Simulation summary

* ThCr2Si2-type Rh2BaAs2: AM05 near-Fermi-level density of states (DOS, window half-width ≈ 0.4 eV) 0.691 states/eV per atom
* rhombohedral lanthanum aluminate, Ta_La center, sublattice concentration 1/8: r²SCAN total magnetic moment per cell 2 Bohr magnetons, maximum atom-resolved spin moment 0.899 Bohr magnetons
* AgY3Mg2 (P4/mmm), (1 1 0) slab, film thickness 10.4 Å: GGA-PBEsol surface energy σ 1.09 J/m²
* Ir2Si (Pnma), (1 0 0) slab, film thickness 7.9 Å: HSE06 calculated VBM–CBM gap 0.00 eV